Within GGA-PBEsol, Ga3AlN4 [Pm] (-1.2% uniaxial strain along [010]) is found to have an electron effective mass of 0.21 mₑ. ZrTiO4 (zirconium titanate) [Cmmm] was studied in GGA-PBE (remark: doubtful), where its electron effective mass equals 0.95 mₑ.